Computed values

- BaS3 (space group P-421m), valence-band holes: HSE06+SOC Seebeck coefficient at 900 K (doping 1e+18 per cm³) 778 μV/K, Seebeck coefficient at 900 K (doping 1e+19 per cm³) 580 μV/K, Seebeck coefficient at 900 K (doping 1e+20 per cm³) 384 μV/K, Seebeck coefficient at 900 K (doping 1e+21 per cm³) 198 μV/K
- NbRhGe (space group Pnma), free carriers (electrons): r2SCAN+SOC (remark: The undoped crystal's own electrons and holes change the coefficient by 10 μV/K or more up to 10²¹ per cm³ at 300 K, up to 10²¹ at 600 K and up to 10²¹ at 900 K, and the second set's often at heavier doping and lower temperature too. Those values, of which some even have their sign reversed, hang on the overlap, and on giving electrons and holes the same relaxation time. HSE06 gives these bands no gap) Seebeck coefficient at 900 K (doping 1e+18 per cm³) 13 μV/K, Seebeck coefficient at 900 K (doping 1e+19 per cm³) 12 μV/K, Seebeck coefficient at 900 K (doping 1e+20 per cm³) 11 μV/K, Seebeck coefficient at 900 K (doping 1e+21 per cm³) -10 μV/K
- Ba2AuN (space group R-3m), free carriers (electrons): r2SCAN+SOC (remark: The undoped crystal's own electrons and holes change the coefficient by 10 μV/K or more up to 10¹⁸ per cm³ at 600 K and up to 10¹⁹ at 900 K, and the second set's often at heavier doping and lower temperature too. Those values hang on the gap, and on giving electrons and holes the same relaxation time. r2SCAN usually makes a gap too narrow. HSE06 gives these bands a gap of 0.93 eV) Seebeck coefficient at 900 K (doping 1e+18 per cm³) -215 μV/K, Seebeck coefficient at 900 K (doping 1e+19 per cm³) -334 μV/K, Seebeck coefficient at 900 K (doping 1e+20 per cm³) -210 μV/K, Seebeck coefficient at 900 K (doping 1e+21 per cm³) -83 μV/K
- NaY(BH4)4 (space group Cmcm), free carriers (electrons): r2SCAN+SOC Seebeck coefficient at 900 K (doping 1e+18 per cm³) -692 μV/K, Seebeck coefficient at 900 K (doping 1e+19 per cm³) -494 μV/K, Seebeck coefficient at 900 K (doping 1e+20 per cm³) -297 μV/K, Seebeck coefficient at 900 K (doping 1e+21 per cm³) -117 μV/K
- Ag2In2SeS3 (space group C2), valence-band holes: r2SCAN+SOC (remark: The undoped crystal's own electrons and holes change the coefficient by 10 μV/K or more up to 10¹⁹ per cm³ at 900 K, and the second set's often at heavier doping and lower temperature too. Those values hang on the gap, and on giving electrons and holes the same relaxation time. r2SCAN usually makes a gap too narrow. HSE06 gives these bands a gap of 1.36 eV) Seebeck coefficient at 900 K (doping 1e+18 per cm³) 131 μV/K, Seebeck coefficient at 900 K (doping 1e+19 per cm³) 507 μV/K, Seebeck coefficient at 900 K (doping 1e+20 per cm³) 328 μV/K, Seebeck coefficient at 900 K (doping 1e+21 per cm³) 162 μV/K
- Ba2Ca2P2O (space group I4/mmm), holes: HSE06+SOC Seebeck coefficient at 900 K (doping 1e+18 per cm³) 608 μV/K, Seebeck coefficient at 900 K (doping 1e+19 per cm³) 418 μV/K, Seebeck coefficient at 900 K (doping 1e+20 per cm³) 235 μV/K, Seebeck coefficient at 900 K (doping 1e+21 per cm³) 115 μV/K
- Mg(NO3)2 (space group Pa-3), valence-band holes: r2SCAN+SOC (remark: The holes are so heavy that they may hop rather than move in bands, which the calculation assumes) Seebeck coefficient at 900 K (doping 1e+18 per cm³) 968 μV/K, Seebeck coefficient at 900 K (doping 1e+19 per cm³) 770 μV/K, Seebeck coefficient at 900 K (doping 1e+20 per cm³) 571 μV/K, Seebeck coefficient at 900 K (doping 1e+21 per cm³) 372 μV/K
- AgTeSe3 (space group C2/m), free carriers (electrons): HSE06+SOC Seebeck coefficient at 900 K (doping 1e+18 per cm³) -95 μV/K, Seebeck coefficient at 900 K (doping 1e+19 per cm³) -120 μV/K, Seebeck coefficient at 900 K (doping 1e+20 per cm³) -157 μV/K, Seebeck coefficient at 900 K (doping 1e+21 per cm³) -55 μV/K
- ZnH4C4O4 (space group C2/c), holes: r2SCAN+SOC (remark: The holes are so heavy that they may hop rather than move in bands, which the calculation assumes) Seebeck coefficient at 900 K (doping 1e+18 per cm³) 907 μV/K, Seebeck coefficient at 900 K (doping 1e+19 per cm³) 709 μV/K, Seebeck coefficient at 900 K (doping 1e+20 per cm³) 510 μV/K, Seebeck coefficient at 900 K (doping 1e+21 per cm³) 312 μV/K
- CuScTe2 (space group R3m), valence-band holes: r2SCAN+SOC (remark: The undoped crystal's own electrons and holes change the coefficient by 10 μV/K or more up to 10¹⁹ per cm³ at 300 K, up to 10²⁰ at 600 K and up to 10²⁰ at 900 K, and the second set's often at heavier doping and lower temperature too. Those values, of which some even have their sign reversed, hang on the overlap, and on giving electrons and holes the same relaxation time. r2SCAN can close a real gap. HSE06 gives these bands a gap of 0.40 eV) Seebeck coefficient at 900 K (doping 1e+18 per cm³) -6 μV/K, Seebeck coefficient at 900 K (doping 1e+19 per cm³) 1 μV/K, Seebeck coefficient at 900 K (doping 1e+20 per cm³) 55 μV/K
- MgZn2BeO4 (space group I-42m), free carriers (electrons): HSE06+SOC Seebeck coefficient at 900 K (doping 1e+18 per cm³) -498 μV/K, Seebeck coefficient at 900 K (doping 1e+19 per cm³) -303 μV/K, Seebeck coefficient at 900 K (doping 1e+20 per cm³) -128 μV/K
- AgInGeSe4 (space group I-4), electrons: HSE06+SOC Seebeck coefficient at 900 K (doping 1e+18 per cm³) -409 μV/K, Seebeck coefficient at 900 K (doping 1e+19 per cm³) -220 μV/K, Seebeck coefficient at 900 K (doping 1e+20 per cm³) -84 μV/K
- Bi4O7 (space group P-1), free carriers (electrons): r2SCAN+SOC Seebeck coefficient at 900 K (doping 1e+18 per cm³) -667 μV/K, Seebeck coefficient at 900 K (doping 1e+19 per cm³) -471 μV/K, Seebeck coefficient at 900 K (doping 1e+20 per cm³) -274 μV/K, Seebeck coefficient at 900 K (doping 1e+21 per cm³) -92 μV/K
- Cs2ZrSe3 (space group Cmcm), free carriers (electrons): r2SCAN+SOC Seebeck coefficient at 900 K (doping 1e+18 per cm³) -673 μV/K, Seebeck coefficient at 900 K (doping 1e+19 per cm³) -475 μV/K, Seebeck coefficient at 900 K (doping 1e+20 per cm³) -275 μV/K, Seebeck coefficient at 900 K (doping 1e+21 per cm³) -66 μV/K
- ordered InAs0.5P0.5 (space group P-4m2), free carriers (electrons): r2SCAN+SOC (remark: The undoped crystal's own electrons and holes change the coefficient by 10 μV/K or more up to 10¹⁸ per cm³ at 900 K, and the second set's often at heavier doping and lower temperature too. Those values hang on the gap, and on giving electrons and holes the same relaxation time. r2SCAN usually makes a gap too narrow. HSE06 gives these bands a gap of 0.81 eV) Seebeck coefficient at 900 K (doping 1e+18 per cm³) -239 μV/K, Seebeck coefficient at 900 K (doping 1e+19 per cm³) -119 μV/K
- ZrBeSi (space group P63/mmc), free carriers (electrons): r2SCAN+SOC (remark: The undoped crystal's own electrons and holes change the coefficient by 10 μV/K or more up to 10²¹ per cm³ at 300 K, up to 10²¹ at 600 K and up to 10²¹ at 900 K, and the second set's often at heavier doping and lower temperature too. Those values hang on the overlap, and on giving electrons and holes the same relaxation time. HSE06 gives these bands no gap) Seebeck coefficient at 900 K (doping 1e+18 per cm³) -15 μV/K, Seebeck coefficient at 900 K (doping 1e+19 per cm³) -16 μV/K, Seebeck coefficient at 900 K (doping 1e+20 per cm³) -20 μV/K, Seebeck coefficient at 900 K (doping 1e+21 per cm³) -48 μV/K
- Li6UO6 (space group R-3m), valence-band holes: HSE06+SOC Seebeck coefficient at 900 K (doping 1e+18 per cm³) 786 μV/K, Seebeck coefficient at 900 K (doping 1e+19 per cm³) 588 μV/K, Seebeck coefficient at 900 K (doping 1e+20 per cm³) 391 μV/K, Seebeck coefficient at 900 K (doping 1e+21 per cm³) 201 μV/K
- Na2PtS2 (space group Cmc21), valence-band holes: r2SCAN+SOC (remark: The undoped crystal's own electrons and holes change the coefficient by 10 μV/K or more up to 10¹⁸ per cm³ at 900 K, and the second set's often at heavier doping and lower temperature too. Those values hang on the gap, and on giving electrons and holes the same relaxation time. r2SCAN usually makes a gap too narrow. HSE06 gives these bands a gap of 2.26 eV) Seebeck coefficient at 900 K (doping 1e+18 per cm³) 789 μV/K, Seebeck coefficient at 900 K (doping 1e+19 per cm³) 634 μV/K, Seebeck coefficient at 900 K (doping 1e+20 per cm³) 436 μV/K, Seebeck coefficient at 900 K (doping 1e+21 per cm³) 237 μV/K
- Sr2LaSbO6 (space group P21/c), valence-band holes: HSE06+SOC Seebeck coefficient at 900 K (doping 1e+18 per cm³) 839 μV/K, Seebeck coefficient at 900 K (doping 1e+19 per cm³) 640 μV/K, Seebeck coefficient at 900 K (doping 1e+20 per cm³) 442 μV/K, Seebeck coefficient at 900 K (doping 1e+21 per cm³) 247 μV/K
- Sn2OF5 (space group C2/m), holes: r2SCAN+SOC Seebeck coefficient at 900 K (doping 1e+18 per cm³) 784 μV/K, Seebeck coefficient at 900 K (doping 1e+19 per cm³) 586 μV/K, Seebeck coefficient at 900 K (doping 1e+20 per cm³) 387 μV/K, Seebeck coefficient at 900 K (doping 1e+21 per cm³) 184 μV/K
- Ba2PdF6 (space group Cmce), free carriers (electrons): r2SCAN+SOC (remark: The electrons are so heavy that they may hop rather than move in bands, which the calculation assumes) Seebeck coefficient at 900 K (doping 1e+18 per cm³) -810 μV/K, Seebeck coefficient at 900 K (doping 1e+19 per cm³) -612 μV/K, Seebeck coefficient at 900 K (doping 1e+20 per cm³) -413 μV/K, Seebeck coefficient at 900 K (doping 1e+21 per cm³) -208 μV/K
- Y2ZnO4 (space group C2/m), free carriers (electrons): r2SCAN+SOC Seebeck coefficient at 900 K (doping 1e+18 per cm³) -567 μV/K, Seebeck coefficient at 900 K (doping 1e+19 per cm³) -370 μV/K, Seebeck coefficient at 900 K (doping 1e+20 per cm³) -183 μV/K, Seebeck coefficient at 900 K (doping 1e+21 per cm³) -44 μV/K
- BaSrGaGeN (space group P21/m), electrons: r2SCAN+SOC (remark: The undoped crystal's own electrons and holes change the coefficient by 10 μV/K or more up to 10¹⁹ per cm³ at 300 K, up to 10²⁰ at 600 K and up to 10²⁰ at 900 K, and the second set's often at heavier doping and lower temperature too. Those values, of which some even have their sign reversed, hang on the gap, and on giving electrons and holes the same relaxation time. r2SCAN usually makes a gap too narrow. HSE06 gives these bands a gap of 0.37 eV) Seebeck coefficient at 900 K (doping 1e+18 per cm³) 70 μV/K, Seebeck coefficient at 900 K (doping 1e+19 per cm³) 56 μV/K, Seebeck coefficient at 900 K (doping 1e+20 per cm³) -76 μV/K, Seebeck coefficient at 900 K (doping 1e+21 per cm³) -82 μV/K
- BaSnGe3O9 (space group P-6c2), free carriers (electrons): r2SCAN+SOC Seebeck coefficient at 900 K (doping 1e+18 per cm³) -516 μV/K, Seebeck coefficient at 900 K (doping 1e+19 per cm³) -320 μV/K, Seebeck coefficient at 900 K (doping 1e+20 per cm³) -143 μV/K
- HfSe3 (space group P21/m), free carriers (electrons): r2SCAN+SOC (remark: The undoped crystal's own electrons and holes change the coefficient by 10 μV/K or more up to 10¹⁹ per cm³ at 600 K and up to 10²⁰ at 900 K, and the second set's often at heavier doping and lower temperature too. Those values hang on the gap, and on giving electrons and holes the same relaxation time. r2SCAN usually makes a gap too narrow. HSE06 gives these bands a gap of 0.79 eV) Seebeck coefficient at 900 K (doping 1e+18 per cm³) -218 μV/K, Seebeck coefficient at 900 K (doping 1e+19 per cm³) -279 μV/K, Seebeck coefficient at 900 K (doping 1e+20 per cm³) -299 μV/K, Seebeck coefficient at 900 K (doping 1e+21 per cm³) -130 μV/K
- BeCdSi2P4 (space group I-4), valence-band holes: r2SCAN+SOC Seebeck coefficient at 900 K (doping 1e+18 per cm³) 731 μV/K, Seebeck coefficient at 900 K (doping 1e+19 per cm³) 533 μV/K, Seebeck coefficient at 900 K (doping 1e+20 per cm³) 340 μV/K, Seebeck coefficient at 900 K (doping 1e+21 per cm³) 172 μV/K
- BaAg2SiTe2Se2 (space group C2), free carriers (electrons): HSE06+SOC Seebeck coefficient at 900 K (doping 1e+18 per cm³) -518 μV/K, Seebeck coefficient at 900 K (doping 1e+19 per cm³) -336 μV/K, Seebeck coefficient at 900 K (doping 1e+20 per cm³) -161 μV/K, Seebeck coefficient at 900 K (doping 1e+21 per cm³) -82 μV/K
- MgHg4Se5 (space group I-4m2), holes: HSE06+SOC Seebeck coefficient at 900 K (doping 1e+18 per cm³) -148 μV/K, Seebeck coefficient at 900 K (doping 1e+19 per cm³) 191 μV/K, Seebeck coefficient at 900 K (doping 1e+20 per cm³) 256 μV/K, Seebeck coefficient at 900 K (doping 1e+21 per cm³) 110 μV/K
- BaSrLaBiO6 (space group P-1), valence-band holes: r2SCAN+SOC Seebeck coefficient at 900 K (doping 1e+18 per cm³) 866 μV/K, Seebeck coefficient at 900 K (doping 1e+19 per cm³) 668 μV/K, Seebeck coefficient at 900 K (doping 1e+20 per cm³) 470 μV/K, Seebeck coefficient at 900 K (doping 1e+21 per cm³) 276 μV/K
- DyPdSb (space group P63mc), electrons: r2SCAN+SOC (remark: The undoped crystal's own electrons and holes change the coefficient by 10 μV/K or more up to 10²¹ per cm³ at 300 K, up to 10²¹ at 600 K and up to 10²¹ at 900 K, and the second set's often at heavier doping and lower temperature too. Those values hang on the overlap, and on giving electrons and holes the same relaxation time. In the DFT code and without spin-orbit coupling, HSE06 gives these bands no gap) Seebeck coefficient at 900 K (doping 1e+18 per cm³) -4 μV/K, Seebeck coefficient at 900 K (doping 1e+19 per cm³) -6 μV/K, Seebeck coefficient at 900 K (doping 1e+20 per cm³) -20 μV/K, Seebeck coefficient at 900 K (doping 1e+21 per cm³) -80 μV/K
- arsenopyrite-type RhP2 (space group P21/c), electrons: HSE06+SOC Seebeck coefficient at 900 K (doping 1e+18 per cm³) 245 μV/K, Seebeck coefficient at 900 K (doping 1e+19 per cm³) -430 μV/K, Seebeck coefficient at 900 K (doping 1e+20 per cm³) -391 μV/K, Seebeck coefficient at 900 K (doping 1e+21 per cm³) -203 μV/K
- Sr3Al2As4 (space group C2/c), free carriers (electrons): r2SCAN+SOC Seebeck coefficient at 900 K (doping 1e+18 per cm³) -698 μV/K, Seebeck coefficient at 900 K (doping 1e+19 per cm³) -501 μV/K, Seebeck coefficient at 900 K (doping 1e+20 per cm³) -308 μV/K, Seebeck coefficient at 900 K (doping 1e+21 per cm³) -136 μV/K